Computed values

* AgY5 (P4/mmm, no. 123), tantalum dopant on an yttrium site (Ta_Y) (site 1 of 3), site fraction 1/20: HSE06 (remark: doubtful) substitution energy E_sub 1.2 eV